Calculated properties

amorphous 3:2:1 indium-gallium-zinc oxide, In atom (bonded to 5 O; 3.88 Å from the defect) at interstitial H (charge -1; as a hydroxyl; nearest metals Ga at 2.3 Å, Zn at 2.5 Å, Ga at 2.6 Å, In at 2.8 Å and In at 2.8 Å) | LAK on r2SCAN geometries (remark: such values missed their lab check, which had only other elements; a learned potential made the glass; metals trap two of the electrons, and in HSE06 such forms are almost never as stable as charge +1; includes a lasting rearrangement of the glass) | ¹¹⁵In NMR quadrupolar coupling parameter C_Q: 160 MHz
a-InGaZnO₄ obtained at a quenching rate of 270 K ps⁻¹, In atom (bonded to 5 O; 2.53 Å from the defect) at interstitial H (charge +1; as a hydroxyl; nearest metals Zn at 2.3 Å, In at 2.5 Å, Zn at 2.8 Å, In at 2.9 Å and Zn at 3.1 Å) | r2SCAN (remark: such values missed their lab check, which had only other elements; a learned potential made the glass) | ¹¹⁵In NMR quadrupolar coupling parameter C_Q: 159 MHz | quadrupolar asymmetry: 0.81
In₂O₃ in the amorphous state, In atom (bonded to 6 O; 3.72 Å from the defect) at an O vacancy holding one H (charge +1; as H on metal; the missing O was bonded to 3 In; nearest metals In at 2.0 Å, In at 2.2 Å, In at 2.5 Å, In at 3.2 Å and In at 3.7 Å) | HSE06 on r2SCAN geometries (remark: such values missed their lab check, which had only other elements; a learned potential made the glass) | ¹¹⁵In NMR quadrupolar coupling parameter C_Q: 356 MHz
amorphous In-Ga-Zn oxide (In:Ga:Zn = 3:1:2), In atom (bonded to 6 O; 3.69 Å from the defect) at an O vacancy holding one H (charge +1; as H on metal; the missing O was bonded to 3 In and 1 Zn; nearest metals Zn at 2.0 Å, In at 2.2 Å, In at 2.5 Å, In at 2.5 Å and In at 3.6 Å) | r2SCAN (remark: such values missed their lab check, which had only other elements; a learned potential made the glass) | ¹¹⁵In NMR quadrupolar coupling parameter C_Q: 114 MHz | quadrupolar asymmetry: 0.80
indium zinc oxide (amorphous, 5 In per 1 Zn), In atom (bonded to 5 O at 2.10 to 2.33 Å), pristine, quenched model 1 | HSE06 on r2SCAN geometries (remark: such values missed their lab check, which had only other elements; a learned potential made the glass) | ¹¹⁵In NMR quadrupolar coupling parameter C_Q: -296 MHz
amorphous 1:3:2 indium-gallium-zinc oxide, In atom (bonded to 6 O; 3.89 Å from the defect) at an O vacancy holding two H (charge +2; as one H on metal and a hydroxyl; the missing O was bonded to 2 In and 1 Ga; nearest metals Ga at 1.9 Å, In at 2.1 Å, In at 2.2 Å, Ga at 3.2 Å and Ga at 3.2 Å) | r2SCAN (remark: such values missed their lab check, which had only other elements; a learned potential made the glass) | ¹¹⁵In NMR quadrupolar coupling parameter C_Q: -266 MHz | quadrupolar asymmetry: 0.73
amorphous 1:1:2 indium-gallium-zinc oxide, In atom (bonded to 6 O; 2.62 Å from the defect) at interstitial H (charge -1; as a hydroxyl; nearest metals Zn at 2.5 Å, In at 2.6 Å, Zn at 2.6 Å, Zn at 2.9 Å and Zn at 3.0 Å) | LAK on r2SCAN geometries (remark: such values missed their lab check, which had only other elements; a learned potential made the glass; it may ionize in a larger cell; metals trap two of the electrons, and in HSE06 such forms are almost never as stable as charge +1; includes a lasting rearrangement of the glass) | ¹¹⁵In NMR quadrupolar coupling parameter C_Q: -61 MHz
amorphous In-Ga-Zn oxide (In:Ga:Zn = 5:1:6), In atom (neighbours O at 2.04, 2.06, 2.06 and 2.06 Å; nearest metal Zn at 3.08 Å; 2.31 Å from the defect) at an O vacancy (charge +2; the missing O was bonded to 2 In and 2 Zn; nearest metals In at 2.2 Å, Zn at 2.2 Å, Zn at 2.2 Å, In at 2.3 Å and Zn at 3.6 Å) | HSE06 on r2SCAN geometries (remark: such values missed their lab check, which had only other elements; a learned potential made the glass; includes a lasting rearrangement of the glass) | ¹¹⁵In NMR quadrupolar coupling parameter C_Q: 260 MHz | quadrupolar asymmetry: 0.48
amorphous 2:1:1 indium-gallium-zinc oxide, In atom (bonded to 4 O at 1.99 to 2.17 Å), pristine, quenched model 5 | LAK on r2SCAN geometries (remark: such values missed their lab check, which had only other elements; a learned potential made the glass) | ¹¹⁵In NMR quadrupolar coupling parameter C_Q: -274 MHz
amorphous 1:2:1 indium-gallium-zinc oxide, In atom (bonded to 5 O; 3.88 Å from the defect) at an O vacancy holding one H (charge +1; as H on metal; the missing O was bonded to 1 In, 1 Ga and 1 Zn; nearest metals Ga at 1.7 Å, Zn at 1.9 Å, In at 2.9 Å, Zn at 3.5 Å and Ga at 3.5 Å) | HSE06 on r2SCAN geometries (remark: such values missed their lab check, which had only other elements; a learned potential made the glass; includes a lasting rearrangement of the glass) | ¹¹⁵In NMR quadrupolar coupling parameter C_Q: 236 MHz
amorphous 2:2:1 indium-gallium-zinc oxide, In atom (bonded to 5 O at 2.09 to 2.23 Å) (the higher in coupling of 2 such), pristine, quenched model 5 | r2SCAN with semicore states (remark: such values missed their lab check, which had only other elements; a learned potential made the glass) | ¹¹⁵In NMR quadrupolar coupling parameter C_Q: 308 MHz
amorphous 3:1:1 indium-gallium-zinc oxide, In atom (bonded to 6 O; 2.74 Å from the defect) at interstitial H (charge -1; as a hydroxyl; nearest metals In at 2.5 Å, In at 2.6 Å, In at 2.7 Å, Zn at 2.8 Å and In at 2.8 Å) | LAK on r2SCAN geometries (remark: such values missed their lab check, which had only other elements; a learned potential made the glass; metals trap two of the electrons, and in HSE06 such forms are almost never as stable as charge +1; includes a lasting rearrangement of the glass) | ¹¹⁵In NMR quadrupolar coupling parameter C_Q: 124 MHz